DFT results

When zinc sulfide (ZnS) (P3m1) (-3.6% strain along the [0001] axis, no transverse cell relaxation) is calculated with PBEsol, the mean distance to the nearest neighbour is 2.283 Å, the shortest distance from Zn to its first shell of neighbours is 2.281 Å and the longest distance from Zn to its first shell of neighbours is 2.298 Å.
We ran vdW-DF-cx on NbFe₆Sn₆ (P6/mmm) (remark: doubtful: it includes the strain energy of another functional's geometry) and found that its formation energy is 0.05 eV per atom.